First-principles data

Calculations on a surface Hf atom (bonded to 4 F and 4 O; 2.3 Å below the adsorbate-free surface's top heavy atom) beside intact adsorbed iPrOH on fluorinated (-111) surface of monoclinic HfO₂ with 18.3 F atoms per nm² (adsorbate coverage of 0.76 per nm²) with r²SCAN+rVV10 (remark: the surface is metastable, as it has a lower form; a bond of the surface opens) yield a d_min(Hf–F) of 1.94 Å, a longest Hf–F bond of 2.22 Å, a d_min(Hf–O) of 2.08 Å and a longest Hf–O bond of 2.36 Å.